Calculated properties

aqueous species TeO₂(C₂H₄NO₂)(OH)₃²⁻, octahedral, singlet, ligand bound by 1 amine N; ligand, in any protonation state: glycinate / ωB97M-V/SMD//B3LYP-D4 with 12 explicit outer waters / net IAO charge on the outer-sphere waters: -0.63 e
aqueous [Y(C₂H₆O₇P₂)(H₂O)₆]⁺ ion, square antiprismatic, singlet, ligand bound by 2 phosphoryl O, protonated at alcohol O and phosphoryl O ×2; ligand, in any protonation state: 1-hydroxyethane-1,1-diphosphonate / ωB97M-V/SMD//B3LYP-D4 with 12 explicit outer waters / net IAO charge on the outer-sphere waters: 0.33 e
[Ce(C₆H₆O₇)(H₂O)₅]2+ in water, square antiprismatic, singlet, ligand bound by 1 alcohol O and 2 carboxyl O, protonated at carboxyl O ×2; ligand, in any protonation state: citrate / ωB97M-V/SMD//B3LYP-D4 with 12 explicit outer waters / net IAO charge on the outer-sphere waters: 0.54 e
[CeF₄(OH)(H₂O)₂]- in aqueous media, pentagonal bipyramidal, singlet / ωB97M-V/SMD//B3LYP-D4 with 12 explicit outer waters / net IAO charge on the outer-sphere waters: -0.20 e